At the r2SCAN level, an O atom (neighbours Ga at 1.87 Å (which has 3 O), In at 2.13 Å (5 O), Ga at 2.15 Å (5 O), In at 2.23 Å (5 O); 3.27 Å from the defect) at an O vacancy holding one H (charge 0; as H on metal; the missing O was bonded to 1 In and 2 Ga; nearest metals Ga at 1.7 Å, In at 1.9 Å, Ga at 2.3 Å, Ga at 3.3 Å and In at 3.4 Å) in a-In-Ga-O (cation ratio In:Ga = 1:5) (remark: not checked against measurements; a learned potential made the glass; this form is never the stable one in HSE06) shows an oxygen-17 isotropic hyperfine coupling (HFC) of -78.0 MHz, a smallest-magnitude ¹⁷O A-tensor principal component of -66.0 MHz, an oxygen-17 principal hyperfine parameter A of intermediate magnitude of -66.0 MHz and a largest-magnitude principal component of the oxygen-17 hyperfine interaction of -103 MHz.
At the LAK on r2SCAN geometries level, an O atom (neighbours Ga at 1.86 Å (which has 4 O), Ga at 1.86 Å (3 O), Zn at 2.01 Å (4 O); 2.89 Å from the defect) at an O vacancy holding one H (charge 0; as H on metal; the missing O was bonded to 2 Ga and 1 Zn; nearest metals Ga at 1.8 Å, Ga at 1.8 Å, Ga at 3.5 Å, Zn at 3.6 Å and Zn at 3.6 Å) in a-Ga-Zn-O (cation ratio Ga:Zn = 1:1) (remark: not checked against measurements; a learned potential made the glass; this form is never the stable one in HSE06) shows an oxygen-17 isotropic hyperfine coupling (HFC) of -87.0 MHz, a smallest-magnitude ¹⁷O A-tensor principal component of -74.0 MHz, an oxygen-17 principal hyperfine parameter A of intermediate magnitude of -74.0 MHz and a largest-magnitude principal component of the oxygen-17 hyperfine interaction of -113 MHz.
At the HSE06 on r2SCAN geometries level, an O atom (neighbours Ga at 1.86 Å (which has 3 O), Zn at 2.04 Å (4 O), In at 2.21 Å (5 O), In at 2.29 Å (6 O); 3.42 Å from the defect) at an O vacancy holding one H (charge 0; as H on metal; the missing O was bonded to 1 In, 1 Ga and 2 Zn; nearest metals Zn at 1.8 Å, Ga at 1.9 Å, Zn at 2.1 Å, In at 2.6 Å and Zn at 3.3 Å) in amorphous In-Ga-Zn oxide (In:Ga:Zn = 4:2:3) (remark: not checked against measurements; a learned potential made the glass; it may ionize in a larger cell; this form is never the stable one in HSE06) shows an oxygen-17 isotropic hyperfine coupling (HFC) of -103 MHz, a smallest-magnitude ¹⁷O A-tensor principal component of -94.0 MHz, an oxygen-17 principal hyperfine parameter A of intermediate magnitude of -95.0 MHz and a largest-magnitude principal component of the oxygen-17 hyperfine interaction of -120 MHz.